WB2/c-BN (001) metal-semiconductor junction
functional: r²SCAN with HSE06 band edges
remark: this method failed its lab check
electron Schottky barrier: 2.12 eV
hole Schottky barrier: 3.66 eV

MgY/SiGe (110) metal-semiconductor junction
functional: r²SCAN with HSE06 band edges
remark: this method failed its lab check
electron Schottky barrier: 0.57 eV
hole Schottky barrier: 0.47 eV

GdSi on AlAs(001)
functional: r²SCAN with HSE06 band edges
remark: this method failed a lab check: a barrier's change between two contacts on one III–V crystal; this method failed a lab check: a barrier's change between two nitrides or other such compounds on Si or Ge; 4f levels left out
electron Schottky barrier: 0.39 eV
hole Schottky barrier: 1.60 eV

Cu2CdGeSe4 (103) with a TaO2 (100) overlayer
functional: r²SCAN+rVV10 with HSE06 band edges
remark: this method failed a lab check: a barrier's change between two metals on one substrate
electron Schottky barrier: -0.18 eV
hole Schottky barrier: 1.00 eV

Ta2O5 (100) with a Hf2Ge (112) overlayer
functional: r²SCAN+rVV10 with HSE06 band edges
remark: this method failed a lab check: a barrier's change between two metals on one substrate
electron Schottky barrier: 0.55 eV
hole Schottky barrier: 4.14 eV

YPt3 on BP(110)
functional: r²SCAN with HSE06 band edges
remark: this method failed its lab check
electron Schottky barrier: 1.29 eV
hole Schottky barrier: 0.66 eV

1L WSi2N4/Mo (110) interface
functional: r²SCAN+rVV10 with HSE06 band edges
remark: this method failed a lab check: a barrier's change between two contacts, against spectra
electron Schottky barrier: 0.304 eV
hole Schottky barrier: 2.39 eV

Cu3Au (111)/GeO2 (100) (rutile type)
functional: r²SCAN+rVV10 with HSE06 band edges
electron Schottky barrier: -0.27 eV

Mg3Sb2 (10-11) with a Fe3C (110) overlayer
functional: r²SCAN+rVV10 with HSE06 band edges
remark: this method failed a lab check: a barrier's change between two metals on one substrate
electron Schottky barrier: 0.44 eV
hole Schottky barrier: 0.08 eV

FeAs2 (010) with a Ta5Si3 (110) overlayer
functional: r²SCAN+rVV10 with HSE06 band edges
remark: this method failed a lab check: a barrier's change between two metals on one substrate
electron Schottky barrier: 0.34 eV
hole Schottky barrier: 0.99 eV

ZrSi/Ge (100) metal-semiconductor junction
functional: r²SCAN with HSE06 band edges
electron Schottky barrier: 0.51 eV
hole Schottky barrier: 0.14 eV

TaPd2/ZnTe (001) metal-semiconductor junction
functional: r²SCAN with HSE06 band edges
remark: this method failed its lab check
electron Schottky barrier: 1.32 eV
hole Schottky barrier: 0.64 eV